DFT results

At the transition-state theory on optB88-vdW//r2SCAN+rVV10 (no better than guessing on published processes) level, the initial uptake of methoxo(methyl)bis(methylcyclopentadienyl)hafnium with no inhibitor on pristine Pt(111) compared to a-SiO<sub>2</sub> with a surface OH density of 4.1 per nm² (p<sub>precursor</sub> = 10 Pa) (remark: r2SCAN+rVV10 missed its lab check on sticking probabilities; first steps on ideal surfaces, not a film's selectivity; one patch of a glass that a learned potential made; the reference surface relaxed to a lower form; the slab has a lower form; this approach missed its lab check on selectivity; uptake on Pt(111) may be too high) shows a log10 of the relative uptake rate on Pt(111) versus SiO<sub>2</sub> at 150 °C of 0.0, a log10 of the relative uptake rate on Pt(111) versus SiO<sub>2</sub> at 250 °C of 0.0 and a log10 of the relative uptake rate on Pt(111) versus SiO<sub>2</sub> at 350 °C of 0.1.